Task: estimate the harmonic transition-state theory on RPBE//rev-vdW-DF2 result for the reaction cyclo[CH(SiI)CHCHCHCH]* → cyclo[CH(Si)CHCHCHCH]* + I* on Si-terminated hexagonal MoSi2(10-11) (remark: the surface itself rearranges).
Answer: log10 kb (s⁻¹ per site, unit coverages) at 300 °C 4.4